{"compound": "Li2 O4 Rb2 Sn1", "space_group": "C2/m, #12", "method": "r2SCAN meta-GGA", "E_f [eV per atom]": -1.8}
{"compound": "Ge1 Lu1 Zr1", "space_group": "P4/nmm, #129", "method": "r2SCAN meta-GGA", "E_f [eV per atom]": -0.8}
{"compound": "Ti2CoIr2CuGa2", "space_group": "P-4m2", "method": "MACE-MPA-0 (machine-learned potential)", "E_f [eV per atom]": -0.6}
{"compound": "HgZnSe2", "space_group": "Pmc21", "method": "DFT (PBEsol)", "E_f [eV per atom]": -0.4}